Computed values

Q: What does DFT (LDA) give for tetragonal Br2Cl4Cs2Hf (space group I4/mmm)?
A: The enthalpy of formation is -2.16 eV atom⁻¹.

Task: estimate the DFT (r2SCAN) result for rhombohedral CrRbS2 (space group R3m) ((10-10) in-plane biaxial strain of +2%, no out-of-plane cell relaxation).
Answer: net magnetic moment μ 0.75 Bohr magnetons per atom

Task: estimate the DFT-PBEsol result for hexagonal CdCuLu (space group P63/mmc).
Answer: enthalpy of formation -0.20 eV atom⁻¹

Task: estimate the HSE12s result for tetragonal AlMnSn (space group P42/mmc) (in the MnGaAl lattice).
Answer: theoretical Eg 0.00 eV

Task: estimate the r²SCAN+D3(BJ) result for MgZnSi2As4 (space group Pc) (remark: doubtful: it includes the strain energy of another functional's geometry).
Answer: enthalpy of formation -0.32 eV atom⁻¹

Q: What does r²SCAN+D3(BJ) give for trigonal ordered AgGaS0.5Te1.5 (space group P3m1) (in the In2Ga2STe3 lattice)?
A: The mean density of states in a window of roughly ±0.2 eV centred on EF is 0.660 states/eV per atom.

Task: estimate the MACE-MPA-0 (machine-learned potential) result for Sr3BaS4 (space group Cmmm).
Answer: bulk elastic modulus 45 GPa

Task: estimate the PET-OMAD-S (machine-learned potential) result for tetragonal ordered Mg0.2Cd0.8S (space group I-4m2).
Answer: G_VRH 16.73 GPa, VRH Young's modulus 45.86 GPa, elastic tensor component C11 86.82 GPa, elastic tensor component C12 37.76 GPa, elastic tensor component C13 52.74 GPa and elastic tensor component C33 70.36 GPa

Q: What does HSE06+D3 give for orthorhombic thiophosphoryl trifluoride (PSF3) (space group Pmn21) (under 1 GPa pressure)?
A: The lattice parameter b is 5.808 angstrom, the lattice parameter c is 4.688 angstrom, the calculated density is 2.245 g/cm3, the mean NN distance is 1.601 angstrom, the shortest P–neighbor distance in the first coordination shell is 1.536 angstrom and the longest P bond length in the first coordination shell is 1.537 angstrom.

Task: estimate the hybrid DFT (HSE06) result for cubic Mn3Pb (space group Fm-3m) (in the Mn3Ge lattice).
Answer: theoretical Eg 0.00 eV

Q: What does DFT (r2SCAN) give for orthorhombic ordered Ga0.4Al0.6N (space group Imm2) (under 5 GPa pressure)?
A: The average volume per atom is 10.6 A^3/atom.

Q: What does DFT-PBEsol give for AlSc3O6 (space group R3)?
A: The ε(0) is 18.1.